Calculated properties

## monoclinic HfO2 (P21/c), Ca on Hf's site, net spin 1 μB at charge -1 and 0 μB at charge -2
DD-r2SCAN results
remark: one charge is never the lowest (negative U); the host also self-traps holes; such values missed their lab check
vertical photoionisation energy for hole release from charge state -1: 2.81 eV

## m-ZrO2, lithium at the zirconium position (LiZr), net spin 1 μB at charge -2 and 0 μB at charge -3
r²SCAN results
remark: one charge is never the lowest (negative U); the host also self-traps holes; such energies were too low in their lab check
vertical photoionisation energy for hole release from charge state -2: 1.86 eV

## beta-Si3N4 (P63/m), Se on N's site, on the N site with 3 Si neighbours at a mean 1.74 Å, net spin 0 μB at charge +1 and 1 μB at charge 0, in a metastable form at charge 0
HISS results
remark: one charge is never the lowest (negative U); such values missed their lab check
vertical photoionization energy for electron emission from charge state 0: 3.29 eV
vertical photoluminescence energy for hole capture at charge 0: 3.33 eV